When V_O near the interfaces of SiO2 on polar-terminated Al0.25Ga0.75N (5.9 Å into the amorphous SiO2 from interface 1, the metal face, (0001), of Al0.25Ga0.75N against SiO2, total charge 0, reaction: among the atoms of Si-Si + H2, a step that breaks H-H and forms Si-H and Si-H) is calculated with r2SCAN (remark: one path at one site in one model; may include a change elsewhere in the stack; the reactants have a lower arrangement; not checked against measurements), the relative energy of the initial state (zero: separated neutral site and H2 gas molecule) is 0.19 eV.

We ran r2SCAN on the point defect O_C in carbon (Fd-3m, no. 227) (N↑ − N↓ equivalent to 0 μB at q = +2 and 1 μB at q = +1) (remark: one charge would lose its carrier to a band; such values missed their lab check) and found that its Franck–Condon shift dFC in charge state +2, from the geometry of charge state +1 is 0.35 eV, its dimensionless Huang–Rhys coupling constant S for the defect relaxing in charge state +2 from its charge +1 geometry is 8.9, its effective vibrational energy ħΩ of the charge +2 state along the +2/+1 configuration coordinate is 39 meV, its Franck–Condon shift dFC in charge state +1, from the geometry of charge state +2 is 0.58 eV, its dimensionless Huang–Rhys coupling constant S for the defect relaxing in charge state +1 from its charge +2 geometry is 7.5 and its effective vibrational energy ħΩ of the charge +1 state along the +2/+1 configuration coordinate is 76 meV.

When MoI4* + Al* → MoI3* + AlI* on Mo(110) (14.3 Al/nm² precoverage) (surface cell area 1.12 nm²) is calculated with harmonic transition-state theory on RPBE//rev-vdW-DF2 (remark: may be too fast, as any rise to the separated fragments isn't counted), the log10(kf/s⁻¹) at 200 °C, per site at unit coverages is 6.9, the log10(kf/s⁻¹) at 300 °C, per site at unit coverages is 7.9 and the log10(kf/s⁻¹) at 400 °C, per site at unit coverages is 8.6.

When Zn replacing Si near the interface of an amorphous SiO2 layer on amorphous InGaZnO4 (layer: amorphous SiO2, distance from interface 1: 1.1 Å, bonded atoms: 4 O) is calculated with r2SCAN (remark: one site in one model; one charge is only metastable; includes a wider rearrangement of the stack; involves a charge at which the stack's own anions bond to each other; not converged with the cell's size; the same calculation in HSE06 missed its lab check), the Et − Ev (+1/0), a-InGaZnO4 is -0.02 eV.